We ran r2SCAN meta-GGA on monoclinic Cd2Ge2AsP3(1 1 -1) (space group C2, #5) (top layer P, then CdGe, from the bulk band edges) and found that its E_vac − E_VBM is 5.2 eV. When the (111) surface of rock-salt PbTe (space group Fm-3m) (ending in half a plane of Pb over Te, from the bulk band edges) is calculated with r2SCAN+rVV10, the E_vac − E_VBM is 4.3 eV. In the lab, PbTe (Fm-3m) shows an ionisation energy of 5 eV (sum of gap and electron affinity). We ran HSE06 hybrid DFT on monoclinic KNdGeS4(1 0 -4) (space group P2_1, #4) (top layer K (out of K2Nd2Ge2), then S, a half-occupied layer of K2Nd2Ge2, 3 S, S, 3 S, KNd2Ge2 (out of K2Nd2Ge2) and 3 S, from the bulk band edges) (remark: 4f levels left out) and found that its E_vac − E_VBM is 4.6 eV. When tetragonal Cu2AlBS4(1 0 2) (space group I-4, #82) (top layer S, then Cu2AlBS2, from the bulk band edges) is calculated with r2SCAN meta-GGA, the E_vac − E_VBM is 5.7 eV. When monoclinic BaSi2O4(OH)2·2H2O(0 1 0) (space group P2_1/c, #14) (top layer H (out of OH), then O, H, O (out of OH) and H, from the bulk band edges) is calculated with r2SCAN meta-GGA, the E_vac − E_VBM is 6.9 eV. We ran r2SCAN+rVV10 on trigonal Bi4In2S9(01-12) (space group P-3c1, #165) (top layer S, then 2 S, from the bulk band edges) and found that its E_vac − E_VBM is 5.4 eV. We ran HSE06 hybrid DFT on the (001) surface of Ca7CuPt2O12 (space group C2) (ending in Ca over O, from the bulk band edges) and found that its E_vac − E_VBM is 5.0 eV. We ran HSE06 hybrid DFT on tetragonal Ba2ZnN2(1 1 0) (space group I4/mmm, #139) (top layer Ba2ZnN2, then Ba2ZnN2, from the bulk band edges) and found that its E_vac − E_VBM is 3.2 eV. We ran r2SCAN meta-GGA on tetragonal BaPt2S3(0 0 1) (space group P4_12_12, #92) (top layer S (out of BaS3), then 2 Pt, from the bulk band edges) and found that its E_vac − E_VBM is 5.7 eV. We ran HSE06 hybrid DFT on monoclinic Sr9Cu2Zn4O14(0 0 1) (space group C2/m, #12) (top layer Zn, then O, from the bulk band edges) and found that its E_vac − E_VBM is 5.2 eV. When monoclinic ordered In0.25Al0.75N(0 0 1) (space group Cm, #8) (top layer In, then N, from the bulk band edges) is calculated with r2SCAN meta-GGA, the E_vac − E_VBM is 4.7 eV. We ran HSE06 hybrid DFT on cubic perovskite RbCdF3(2 1 0) (top layer a half-occupied layer of RbF, then CdF2, from the bulk band edges) and found that its E_vac − E_VBM is 7.2 eV. We ran HSE06 hybrid DFT on rhombohedral BaSrSeS(10-11) (space group R3m, #160) (top layer a half-occupied layer of Ba, then Se, from the bulk band edges) and found that its E_vac − E_VBM is 4.4 eV. We ran HSE06 hybrid DFT on orthorhombic Ca2BN2H(0 0 1) (space group Pnma, #62) (top layer Ca, then N, from the bulk band edges) and found that its E_vac − E_VBM is 5.6 eV. When rhombohedral Sr3(BO3)2(0001) (space group R-3c, #167) (top layer BO3, then 3 Sr, from the bulk band edges) is calculated with r2SCAN meta-GGA, the E_vac − E_VBM is 5.0 eV. We ran r2SCAN+rVV10 on orthorhombic Sr3SbP(1 0 0) (space group Pnma, #62) (top layer 2 Sr, then Sb, from the bulk band edges) and found that its E_vac − E_VBM is 2.5 eV. We ran r2SCAN meta-GGA on monoclinic CaNb2O3(PO4)2(0 1 0) (space group C2/c, #15) (top layer 2 O, then 2 O, from the bulk band edges) and found that its E_vac − E_VBM is 8.6 eV. When orthorhombic InGaAlSb3(0 0 1) (space group Imm2, #44) (top layer a half-occupied layer of In, then Sb and Ga, from the bulk band edges) is calculated with HSE06 hybrid DFT, the E_vac − E_VBM is 4.5 eV. We ran r2SCAN meta-GGA on rhombohedral Ba3SrIrO6(02-21) (space group R-3c, #167) (top layer O (out of BaSrO2), then O, Ba, Ir, Ba, O, O, BaSrO2 and O, from the bulk band edges) and found that its E_vac − E_VBM is 3.0 eV. When the (20-1) surface of In2F3 (space group C2/m) (ending in F over In, from the bulk band edges) is calculated with r2SCAN meta-GGA, the E_vac − E_VBM is 5.0 eV. We ran HSE06 hybrid DFT on the (010) surface of Ru2SeS3 (space group P21) (ending in 2 S over 2 Ru, from the bulk band edges) and found that its E_vac − E_VBM is 5.9 eV. We ran HSE06 hybrid DFT on tetragonal Sr3Lu2O6(1 0 1) (space group I4/mmm, #139) (top layer O, then Lu, from the bulk band edges) and found that its E_vac − E_VBM is 5.0 eV. We ran HSE06 hybrid DFT on tetragonal SrBiS2F(0 0 1) (space group P4/nmm, #129) (top layer S, then Bi, from the bulk band edges) and found that its E_vac − E_VBM is 5.5 eV. We ran HSE06 hybrid DFT on the (110) surface of MoSi2O6 (space group C2/c) (ending in O over MoO, from the bulk band edges) and found that its E_vac − E_VBM is 5.7 eV.